First-principles data

According to DFT-PBEsol, Ba4Cd in I4/m has a formation enthalpy of -0.13 eV/atom. According to DFT (r2SCAN), intermetallic YTiInAl in P4mm, No. 99 (remark: not the ground state) has a formation enthalpy of -0.36 eV/atom. At the DFT-PBEsol level, SrCu2Sn in R-3m shows a formation enthalpy of -0.26 eV/atom. At the r2SCAN+D3(BJ)-ATM level, ZnGa6SiN8 in P-42m, No. 111 shows a formation enthalpy of -0.71 eV/atom. According to r2SCAN+SOC, hexagonal Sc3In in P63/mmc has a formation enthalpy of -0.37 eV/atom. According to DFT-PBEsol, intermetallic MgLaZnIn in F-43m, No. 216 has a formation enthalpy of -0.34 eV/atom. According to PET-MAD-S 1.6 (machine-learned potential), calcium gallium phosphide (Ca4GaP) in P4/mmm, No. 123 has a formation enthalpy of -0.74 eV/atom. At the DFT-PBEsol level, HfTiMoPt in P4mm shows a formation enthalpy of -0.61 eV/atom. At the PET-MAD-S 1.6 (machine-learned potential) level, MgGa4P4S in R3m, No. 160 shows a formation enthalpy of -0.71 eV/atom. At the RPA@r2SCAN level, Li3H3P2 in Pm shows a formation enthalpy of -0.38 eV/atom. At the DFT (r2SCAN) level, yttrium gold silicide (YAuSi) in P-6m2, No. 187 (remark: doubtful: it relaxed to a cell whose proportions differ from the given one's by over 8%) shows a formation enthalpy of -0.92 eV/atom. At the MS-B86bl level, intermetallic NbVPt2 in P4/mmm, No. 123 shows a formation enthalpy of -0.70 eV/atom. According to DFT-PBEsol, CaH4O2BrCl in Imm2, No. 44 has a formation enthalpy of -1.53 eV/atom. According to hybrid DFT (HSE06), intermetallic BaMg2Cu in R3m, No. 160 (remark: doubtful: it includes the strain energy of another functional's geometry) has a formation enthalpy of -0.02 eV/atom. At the optB88-vdW level, magnesium cadmium telluride (MgCdTe2) in Pmc21, No. 26 (remark: doubtful: it includes the strain energy of another functional's geometry) shows a formation enthalpy of -0.67 eV/atom. According to hybrid DFT (HSE06), AgTlGeH6 in P312, No. 149 has a formation enthalpy of 0.43 eV/atom.